Compound, Case, Theory, Remark, Result
"W (110), bare", "reaction [C4H9S]* + MoCp2H2 → H* + [C4H9S]MoH(C5H5)2 (MoCp2H2 = bis(cyclopentadienyl)dihydridomolybdenum) at a full inhibitor layer of butanethiol (bound by BuSH → C4H9S* + ½ H2; 6.1 per nm²), 10 Pa gas pressure, 1.48 nm² cell", transition-state theory on r2SCAN+rVV10, "not checked against measurements; from a constrained structure, not a true saddle; with estimated vibrations", "log10 of the prefactor of the reaction from the adsorbed state in s⁻¹ at 250 °C 12.2; log k (base 10, k in s⁻¹) for the surface reaction from the adsorbed state at 250 °C -47.5"
"model native oxide of Mo: a-MoO₃, 4.1 OH nm⁻²", "reaction MoCl5 → MoCl4* + Cl* at a full inhibitor layer of pyridine (bound by pyridine → C5H4N* + H*; 2.0 per nm²), less one molecule per cell,, lateral cell area: 1.46 nm²", r2SCAN+rVV10, not checked against measurements; in the adsorbed product the ligand only bridges to the surface; one patch of a glass that a learned potential made, "reaction energy before product desorption, relative to the separated reactants -1.65 eV"
"Ta (110), bare", "reaction Ru(tmm)(CO)3 → C7H5O3Ru* + H* (by C-H scission; Ru(tmm)(CO)3 = tricarbonyl(trimethylenemethane)ruthenium), 10 Pa gas pressure, 1.23 nm² cell", transition-state theory on optB88-vdW//r2SCAN+rVV10, r2SCAN+rVV10 missed its lab check on sticking probabilities; the adsorbed molecule has a nearly broken bond, "log10 of the site-normalized net reaction rate in s⁻¹ at 150 °C, with competing channels neglected 4.2; log10 of the site-normalized net reaction rate in s⁻¹ at 250 °C, with competing channels neglected 4.2; log10 of the site-normalized net reaction rate in s⁻¹ at 350 °C, with competing channels neglected 4.1; log10 of the site-normalized net reaction rate in s⁻¹ at 450 °C, with competing channels neglected 4.1"
"bare cubic TaN(100), distorted", "full inhibitor layer of aniline (bound by aniline → C6H6N* + ½ H2), lateral cell area 1.54 nm², 3.9 molecules per square nanometre", RPBE//r2SCAN+rVV10, r2SCAN+rVV10 missed its lab check on layers' densities and losses; its electronic state is in doubt, "mean reaction energy, ΔE_rxn, per molecule -0.18 eV"
amorphous SiO₂ film surface with an areal OH density of 4.1/nm², "reaction O-H* + SiH2I2 → O-SiH2I* + HI at a full inhibitor layer of (dimethylamino)trimethylsilane (bound by SiMe3(NMe2) + H* → SiC3H9* + C2H7N; 2.8 per nm²), less one molecule per cell,, 10 Pa gas pressure, 1.45 nm² cell", transition-state theory on r2SCAN+rVV10, "not checked against measurements; from a constrained structure, not a true saddle; one patch of a glass that a learned potential made; the slab has a lower form; with estimated vibrations", "log10 of the site-normalized net reaction rate in s⁻¹ at 250 °C, with competing channels neglected -5.5; log10 of the site-normalized net reaction rate in s⁻¹ at 400 °C, with competing channels neglected -4.5; log10 of the site-normalized net reaction rate in s⁻¹ at 550 °C, with competing channels neglected -3.8"
amorphous HfO₂ film surface with an areal OH density of 6.7/nm², "reaction O-H* + HfCpCl3 → O-Hf(C5H5)Cl2* + HCl (HfCpCl3 = trichloro(cyclopentadienyl)hafnium) at a full inhibitor layer of butanethiol (bound by BuSH + OH* → C4H9S* + H2O; 3.3 per nm²), 10 Pa gas pressure, 1.19 nm² cell", transition-state theory on optB88-vdW//r2SCAN+rVV10, "not checked against measurements; from a constrained structure, not a true saddle; one patch of a glass that a learned potential made; with estimated vibrations", "Arrhenius activation energy of the reaction from the adsorbed state at 250 °C 1.07 eV; log k (base 10, k in s⁻¹) for the surface reaction from the adsorbed state at 250 °C 1.9; base-10 logarithm of the reactive sticking coefficient, 250 °C -2.8"
a-Al₂O₃ surface covered with fluorine at 7.2 atoms/nm², "reaction HfCl4 → HfCl3* + Cl* at a full inhibitor layer of (dimethylamino)trimethylsilane (bound by SiMe3(NMe2) → SiMe3(NMe2)*; 0.9 per nm²), lateral cell area: 1.11 nm²", ωB97M-V//r2SCAN+rVV10, not checked against measurements; one patch of a glass that a learned potential made; the slab has a lower form, "reaction energy before product desorption, relative to the separated reactants -1.55 eV"
clean TiN (100) facet, "reaction Co(CO)3(NO) → O* + C3CoNO3* at a full inhibitor layer of aniline (bound by aniline → C6H6N* + ½ H2; 4.5 per nm²), less one molecule per cell,, lateral cell area: 1.78 nm²", r2SCAN+rVV10, not checked against measurements, "reaction energy before product desorption, relative to the separated reactants -2.00 eV"
bare Ru(0001), "reaction Ru(tmm)(CO)3 → Ru(tmm)(CO)2* + CO* (Ru(tmm)(CO)3 = tricarbonyl(trimethylenemethane)ruthenium) at a full inhibitor layer of (tert-butyl)(dimethylamino)dimethylsilane (bound by SiMe2(tBu)(NMe2) → SiC8H20N* + ½ H2; 1.9 per nm²), less one molecule per cell,, 1.57 nm² cell", r2SCAN+rVV10, not checked against measurements, "reaction energy before product desorption, relative to the separated reactants -4.01 eV"
"Ir (111), bare", "MoO2Cl2 adsorbed on a full inhibitor layer of butanethiol (bound by BuSH → C4H9S* + ½ H2; 5.7 per nm²), lateral cell area: 1.59 nm²", transition-state theory on optB88-vdW//r2SCAN+rVV10, not checked against measurements; with estimated vibrations, Arrhenius activation energy of molecular desorption at 400 °C 0.55 eV; log10 k_des (k_des in s⁻¹) for desorption of the intact molecule at 250 °C 11.1; log10 k_des (k_des in s⁻¹) for desorption of the intact molecule at 400 °C 12.3; log10 k_des (k_des in s⁻¹) for desorption of the intact molecule at 550 °C 13.0
bare Mo(110), "(tert-butylimido)tris(dimethylamido)tantalum adsorbed on a full inhibitor layer of butanethiol (bound by BuSH → C4H9S* + ½ H2; 5.9 per nm²), 1.54 nm² cell", r2SCAN+rVV10, not checked against measurements, energy change on adsorption of the intact molecule (negative if bound) -0.66 eV
"Cu (111), bare", "reaction CoCp(CO)2 → Co(C5H5)(CO)* + CO* (CoCp(CO)2 = dicarbonyl(cyclopentadienyl)cobalt) at a full inhibitor layer of acetylacetone (enol) (bound by Hacac → C5H7O2* + ½ H2; 2.7 per nm²), 10 Pa gas pressure, 1.48 nm² cell", transition-state theory on r2SCAN+rVV10, "not checked against measurements; a higher saddle may lie on the way; the inhibitors move aside, over an unknown barrier; with estimated vibrations", "Arrhenius activation energy of the reaction from the adsorbed state at 250 °C 0.25 eV; log10 of the prefactor of the reaction from the adsorbed state in s⁻¹ at 250 °C 13.1; log k (base 10, k in s⁻¹) for the surface reaction from the adsorbed state at 250 °C 10.7; log10 of the backward rate constant (s⁻¹) at 250 °C 8.9; log10(r_fwd / s⁻¹) per site at 250 °C, reverse reaction neglected 4.0"
"amorphous WO3 with 4.1 OH per nm² (a model of tungsten's native oxide), carrying the product of O-H* + Ru(tmm)(CO)3 → O-Ru(CO)3(tmm·H)*", "reaction Ru(CO)3(tmm·H)* + H2 → Ru(CO)2(tmm·H)(H2)* + CO, lateral cell area: 1.46 nm²", HSE06-D3(BJ)//r2SCAN+rVV10, not checked against measurements; one patch of a glass that a learned potential made, reaction energy between isolated reactants and isolated products 1.49 eV
hydroxyl-covered hexagonal La₂O₃(0001) (OH coverage 10.0 nm⁻²), "reaction C6H6N* + H* → aniline at a full inhibitor layer of aniline (bound by aniline + OH* → C6H6N* + H2O; 3.3 per nm²), lateral cell area: 1.20 nm²", ωB97M-V//r2SCAN+rVV10, "r2SCAN+rVV10 missed its lab check on layers' densities and losses; other bonds change too; the slab has a lower form; the surface has many forms, and lower ones may exist", reaction energy to the separated products 1.70 eV; reaction energy for desorption of the gaseous product 1.15 eV
a-Si₃N₄ with 4.3 F/nm² and 4.3 NH/nm², "reaction Hf(MeCp)2Me(OMe) → Hf(MeCp)2(OMe)* + Me* (opening one of the surface's Si-N bonds; Hf(MeCp)2Me(OMe) = methoxo(methyl)bis(methylcyclopentadienyl)hafnium), 10 Pa gas pressure, 1.16 nm² cell", transition-state theory on ωB97M-V//r2SCAN+rVV10, r2SCAN+rVV10 missed its lab check on sticking probabilities; its edge-sharing tetrahedra may be unusually reactive; one patch of a glass that a learned potential made; the saddle may be that of another motion; the slab has a lower form; with estimated vibrations, "log k (base 10, k in s⁻¹) for the surface reaction from the adsorbed state at 250 °C -2.3"
"rutile SnO₂(110), hydroxylated (terminal OH: 4.7 nm⁻², bridging OH: 4.7 nm⁻²)", "bis(ethylcyclopentadienyl)ruthenium adsorbed on a full inhibitor layer of (dimethylamino)trimethylsilane (bound by SiMe3(NMe2) + H* → SiC3H9* + C2H7N; 2.3 per nm²), lateral cell area: 1.29 nm²", optB88-vdW//r2SCAN+rVV10, not checked against measurements; sensitive to the slab's thickness, energy change on adsorption of the intact molecule (negative if bound) -0.69 eV